First-principles data

gas-phase reaction Ti(iPr)(OMe)3 → TiH(OMe)3 + propene / ωB97M(2)//PBE0-D3(BJ) (remark: not checked against measurements) / ΔH‡_298K for a single step: 147.4 kJ/mol
the gas-phase dissociative electron attachment e⁻ + n-C4H10 → nPr + CH3⁻, parent molecule: butane / CCSD(T)//ωB97X-D3(BJ) (remark: not checked against measurements) / thermochemical threshold at 0 K: 3.70 eV
ruthenium at the Σ5 [001](210) symmetrical tilt grain boundary in fcc rhodium, replacing Rh, 1.24 solute atoms per nm² / DFT (r2SCAN) / closest Ru-Rh approach: 2.34 Å / Bader charge of the Ru solute: 0.25 e / change in grain boundary normal expansion with respect to the clean boundary: -0.01 Å
model native oxide of W: a-WO<sub>3</sub>, 4.1 OH nm⁻², reaction O-[C3H9Si]* + MoCl5 → O-MoCl4* + [C3H9Si]Cl at a full inhibitor layer of (dimethylamino)trimethylsilane (bound by SiMe3(NMe2) + H* → SiC3H9* + C2H7N; 2.7 per nm²), less one molecule per cell,, supercell area 1.46 nm², p<sub>gas</sub> = 10 Pa / transition-state theory on rev-vdW-DF2//r2SCAN+rVV10 (remark: not checked against measurements; an unconfirmed saddle; one patch of a glass that a learned potential made; with estimated vibrations) / log k (base 10, k in s⁻¹) for the surface reaction from the adsorbed state at 400 °C: -6.6
wurtzite gallium(III) nitride (P6<sub>3</sub>mc, hexagonal), iron interstitial (Fe<sub>i</sub>), charge +2, spin 2, about Cs symmetry, nucleus: Fe with 3 N at 1.93 to 2.08 Å and 6 Ga at 2.31 to 2.60 Å, part of the defect and with the most spin / hybrid DFT (HSE06) / ∫(ρ↑ − ρ↓) dV over the atom's Voronoi cell: 3.417 electrons / l = 0 projected spin population in the atom's PAW sphere: 0.017 electrons / p-orbital spin population in the atom's PAW sphere: 0.035 electrons / N<sub>d</sub>↑ − N<sub>d</sub>↓ in the atom's PAW sphere: 3.330 electrons
H atom transfer from adsorbed H<sub>2</sub>O to the Al-terminated Al<sub>3</sub>Ti(110) surface, leaving OH* / optB88-vdW//rev-vdW-DF2 (remark: not checked against measurements) / Δ<sub>r</sub>E for separately adsorbed species: -0.99 eV
an isolated pair of neutral H and Mg atoms, lowest electronic state found, head-on collision, by centre-of-mass energy / scalar-relativistic PBE0 (remark: not checked against measurements) / minimum interatomic separation R<sub>min</sub> in a collision at 1 eV: 1.200 Å / minimum interatomic separation R<sub>min</sub> in a collision at 3 eV: 1.079 Å / minimum interatomic separation R<sub>min</sub> in a collision at 10 eV: 0.859 Å / minimum interatomic separation R<sub>min</sub> in a collision at 30 eV: 0.592 Å / minimum interatomic separation R<sub>min</sub> in a collision at 100 eV: 0.3435 Å / minimum interatomic separation R<sub>min</sub> in a collision at 300 eV: 0.2044 Å
gas-phase dissociation ZnMe2(thf)⁺ → ZnMe2 + THF⁺, thf: tetrahydrofuran / ωB97M-V//ωB97X-D3(BJ) (remark: not checked against measurements) / dissociation energy (T = 0 K): 1.79 eV
Mg<sub>3</sub>Pd (P6<sub>3</sub>cm, hexagonal), r2SCAN-optimized geometry / LAK / ρ₀λ product along a (constant mean free path approximation): 13.6 ×10⁻¹⁶ Ω m² / ρ₀λ product along c (constant mean free path approximation): 11.7 ×10⁻¹⁶ Ω m² / ratio λ/⟨σ⟩ of mean free path to direction-averaged conductivity (constant λ): 12.9 ×10⁻¹⁶ Ω m²
cubic diamond (carbon), interstitial gold (Au<sub>i</sub>) diffusion, path: the lowest for long-range travel, charge -1 / DFT-PBEsol / E<sub>m</sub>: 7.10 eV
an O vacancy with added N near the interface of amorphous HfO2 on amorphous In2O3, 0.0 Å into the amorphous HfO2 from interface 1 / hybrid DFT (HSE06) (remark: one site in one model; this method missed its lab check) / isotropic part of the 14N hyperfine tensor at the atom with the largest spin, charge state 0: 19.4 MHz
reaction chd* → cyclo[CH2CHCHCHCHCH]* + H* on Si-terminated C54-TiSi2(111), chd: 1,3-cyclohexadiene / RPBE//rev-vdW-DF2 (remark: the reactant is unbound in this method, so this means little) / barrier height from the adsorbed reactant to the transition state: 0.73 eV
SiO2 on Si(111), mean line of the regular Si atoms inside the Si in a stack / PBEsol ΔSCF on HSE06 geometries (remark: one small model of the interface) / binding energy of the Si 2p core level from the top of the silicon valence band, calibrated using one experimental line: 99.62 eV
acetic acid adsorbed on W(110), with half a layer of O in threefold hollows (2×1), adsorbed without dissociation, 0.88/nm² / r2SCAN+rVV10 / net Bader charge of the adsorbate: 0.02 e / work function change upon adsorption: -0.98 eV
an O vacancy holding one H in amorphous InGaZnO4 (cooled at 270 K/ps), mean over sites, Fermi level at the conduction band minimum, against ½O2 and ½H2 / DFT (r2SCAN) (remark: a learned potential made the glass; not checked against measurements; some of its traps are shallow in r2SCAN, and may ionise in a larger cell) / energy of formation for charge state -1: 4.64 eV
gallium(III) arsenide (F-43m, cubic), under uniaxial tension along [100], all other stress components relaxed / DFT (r2SCAN) / stored elastic energy at 1% elongation: 0.6 meV atom⁻¹ / stored elastic energy at 2.5% elongation: 3.9 meV atom⁻¹ / stored elastic energy at 5% elongation: 15.7 meV atom⁻¹ / stored elastic energy at 7.5% elongation: 35.5 meV atom⁻¹ / stored elastic energy at 10% elongation: 63.2 meV atom⁻¹ / stored elastic energy at 12.5% elongation: 98.6 meV atom⁻¹
the Σ11 (332)[1-10] symmetric tilt grain boundary in fcc Ir / LAK + Landauer transport (remark: the same calculation in r2SCAN missed its lab check) / resistance-area product: 0.516 fΩ m² / mean probability of electron backscattering at the interface: 49.4 % / Landauer–Büttiker conductance per unit area: 0.9576 ×10¹⁵ S/m²
a-HfO<sub>2</sub> with a surface OH coverage of 6.7 per nm², tetrakis(dimethylamido)hafnium adsorbed on a full inhibitor layer of methanesulfonic acid (bound by MeSO3H + OH* → CH3SO3* + H2O; 4.2 per nm²), slab cell with a surface area of 1.19 nm² / ωB97M-V//r2SCAN+rVV10 (remark: not checked against measurements; one patch of a glass that a learned potential made) / adsorption energy of the intact molecule, negative when bound: -1.05 eV
an isolated pair of neutral Ca and Xe atoms, lowest electronic state found, head-on collision, by centre-of-mass energy / scalar-relativistic CCSD(T) (remark: not checked against measurements) / minimum interatomic separation R<sub>min</sub> in a collision at 1 eV: 2.740 Å / minimum interatomic separation R<sub>min</sub> in a collision at 3 eV: 2.335 Å / minimum interatomic separation R<sub>min</sub> in a collision at 10 eV: 1.935 Å / minimum interatomic separation R<sub>min</sub> in a collision at 30 eV: 1.576 Å / minimum interatomic separation R<sub>min</sub> in a collision at 100 eV: 1.195 Å / minimum interatomic separation R<sub>min</sub> in a collision at 300 eV: 0.885 Å
amorphous In-Zn oxide (In:Zn = 2:1), O atom (bonded to 2 In and 2 Zn; to 2 In and 1 Zn without the defect; 3.75 Å from the defect) at interstitial H (charge -1; as a hydroxyl; nearest metals Zn at 2.6 Å, In at 2.7 Å, In at 2.8 Å, Zn at 2.9 Å and In at 3.1 Å) / LAK on r2SCAN geometries (remark: such values missed their lab check; a learned potential made the glass; it may ionize in a larger cell; metals trap two of the electrons, and in HSE06 such forms are almost never as stable as charge +1) / ¹⁷O QCC (C_Q): -1.87 MHz
cyclo-C(CH<sub>2</sub>CH<sub>3</sub>)(SiH)CHCHCHCH_ads at the Ni/Si-terminated NiSi(111) surface / rev-vdW-DF2 (remark: the surface itself rearranges) / net Bader charge of the adsorbate: -0.99 e / ΔΦ (after minus before adsorption) at one adsorbate per 1.16 nm²: -0.50 eV / harmonic ν<sub>max</sub> of the adsorbate: 3098 cm⁻¹
layered hexagonal AlN (layers constrained to be planar) co-doped with 4.17% Be on the cation sublattice and 4.17% O on the anion sublattice, fully relaxed, single Al<sub>46</sub>Be<sub>2</sub>N<sub>46</sub>O<sub>2</sub> SQS / DFT-PBEsol (remark: not checked against measurements) / a-axis length: 3.293 Å / c: 4.131 Å
4H-SiC (P63mc), Ni on C's site, 4H polytype, quasi-cubic (k) C site, neutral / PBEsol (partly with r2SCAN force constants) + T-matrix (remark: not checked against measurements; from a small supercell, whose images affect the defect strongly) / frequency of resonant phonon scattering: 3.5 THz
single F-for-O substitution in an amorphous oxide with cation composition In:Ga:Zn = 1:1:4, site-averaged, Fermi level at the conduction band minimum (n-type limit), ½F<sub>2</sub> and ½O<sub>2</sub> references / DD-PBE0 (remark: a learned potential made the glass; not checked against measurements; some of its traps are shallow in r2SCAN, and may ionise in a larger cell) / energy of formation for charge state -1: 0.34 eV